Simulation summary

crystal  system  theory  remark  result
a-SiO2 slab with 4.1 surface OH per nm²  reaction O-[C5H10F3Si]* + MoO2Cl2 → O-MoOCl2(O[C5H10F3Si])* at a full inhibitor layer of (dimethylamino)dimethyl(3,3,3-trifluoropropyl)silane (bound by SiMe2(C2H4CF3)(NMe2) + H* → SiC5H10F3* + C2H7N; 2.1 per nm²), 1.45 nm² cell, gas at 10 Pa  transition-state theory on optB88-vdW//r²SCAN+rVV10  not checked against measurements; an unconfirmed saddle; one patch of a glass that a learned potential made; the product can fall back, so it assumes a further step that takes 1 s; the slab has a lower form; with estimated vibrations  common logarithm of the net per-site reaction rate in s⁻¹ at 250 °C, competition from other reactions ignored -13.6; common logarithm of the net per-site reaction rate in s⁻¹ at 400 °C, competition from other reactions ignored -11.7; common logarithm of the net per-site reaction rate in s⁻¹ at 550 °C, competition from other reactions ignored -12.1
bare CoSi2(111) slab with a Si-Co-Si top trilayer  reaction [C5H14NSi]* + Ru(tmm)(CO)3 → [C5H14NSi]Ru(tmm)(CO)2* + CO (Ru(tmm)(CO)3 = tricarbonyl(trimethylenemethane)ruthenium) at a full inhibitor layer of (dimethylamino)trimethylsilane (bound by SiMe3(NMe2) → SiC5H14N* + H*; 2.7 per nm²), 1.10 nm² cell, gas at 10 Pa  transition-state theory on r²SCAN+rVV10  not checked against measurements; from a constrained structure, not a true saddle; the final products' energy is unknown; with estimated vibrations  common logarithm of the net per-site reaction rate in s⁻¹ at 150 °C, competition from other reactions ignored -42.1; common logarithm of the net per-site reaction rate in s⁻¹ at 250 °C, competition from other reactions ignored -34.6; common logarithm of the net per-site reaction rate in s⁻¹ at 350 °C, competition from other reactions ignored -29.5
bare (110) face of tungsten  reaction [C4H11O3P]* + Mo(cht)(CO)3 → [C4H11O3P]Mo(cht)(CO)2* + CO (Mo(cht)(CO)3 = tricarbonyl(cycloheptatriene)molybdenum) at a full inhibitor layer of butylphosphonic acid (bound by BuPO3H2 → PC4H10O3* + ½ H2; 5.4 per nm²), 1.48 nm² cell, gas at 10 Pa  transition-state theory on optB88-vdW//r²SCAN+rVV10  not checked against measurements; from a constrained structure, not a true saddle; the final products' energy is unknown; with estimated vibrations  common logarithm of the net per-site reaction rate in s⁻¹ at 150 °C, competition from other reactions ignored -68.7; common logarithm of the net per-site reaction rate in s⁻¹ at 250 °C, competition from other reactions ignored -56.4; common logarithm of the net per-site reaction rate in s⁻¹ at 350 °C, competition from other reactions ignored -48.1
amorphous Ta2O5 with 4.7 OH per nm², carrying the product of O-H* + MoO2Br2 → O-MoO2Br* + HBr  reaction MoO2Br* + H2 → MoHOBr(OH)*, 1.27 nm² cell, gas at 10 Pa  transition-state theory on rev-vdW-DF2//r²SCAN+rVV10  not checked against measurements; one patch of a glass that a learned potential made; the precursor's own reaction is doubtful; the product can fall back, so it assumes a further step that takes 1 s; the reference surface relaxed to a lower form; the slab has a lower form; with estimated vibrations  common logarithm of the net per-site reaction rate in s⁻¹ at 150 °C, competition from other reactions ignored -19.4; common logarithm of the net per-site reaction rate in s⁻¹ at 250 °C, competition from other reactions ignored -17.9; common logarithm of the net per-site reaction rate in s⁻¹ at 350 °C, competition from other reactions ignored -16.9; common logarithm of the net per-site reaction rate in s⁻¹ at 450 °C, competition from other reactions ignored -16.2